DFT results

- CaLa4Ag5 (space group P4/mmm), (110) surface, 5.2 Å film: HISS (remark: doubtful: it includes the strain energy of another functional's geometry) γ_surf 0.76 J m-2
- Co2ZnSi (space group Fm-3m), (110) surface, 5.9 Å film: vdW-DF-cx γ_surf 2.30 J m-2
- (110) K2NiO2 surface (space group I4/mmm, tetragonal), 5.5 Å thick: LDA+U γ_surf 0.34 J m-2
- (11-20) BaCa2Mg2In2 surface (space group R-3m, rhombohedral), 5.1 Å thick: HSE (remark: doubtful: it includes the strain energy of another functional's geometry) γ_surf 0.60 J m-2
- (101) RhSn2 surface (space group I4/mcm, tetragonal), 8.5 Å thick: r²SCAN γ_surf 0.83 J m-2
- (110) Sc2NiAl surface (space group P4/mmm, tetragonal), 11.3 Å thick: r²SCAN γ_surf 1.49 J m-2
- (010) AgBi2O3F surface (space group P21/m, monoclinic), 7.1 Å thick: DFT-LDA (remark: doubtful: it includes the strain energy of another functional's geometry) γ_surf 0.67 J m-2
- (311) L12 Pd3Sn surface (space group Pm-3m, cubic), 4.8 Å thick: PET-OMat-S+D3(BJ) (machine-learned potential) γ_surf 1.96 J m-2
- (100) SrAu2ZnSn surface (space group I-4m2, tetragonal), 8.8 Å thick: PET-OMAD-S (machine-learned potential) γ_surf 0.76 J m-2
- (101) CaNi4Sn2 surface (space group I4/mcm, tetragonal), 13.6 Å thick: HSE (remark: doubtful: it includes the strain energy of another functional's geometry) γ_surf 1.35 J m-2
- (110) Ti3Cu2 surface (space group I4/mmm, tetragonal), 8.7 Å thick: BEEF-vdW (remark: doubtful: it includes the strain energy of another functional's geometry) γ_surf 1.75 J m-2
- (010) BaCuBiTe3 surface (space group P21/m, monoclinic), 13.2 Å thick: HSE γ_surf 0.34 J m-2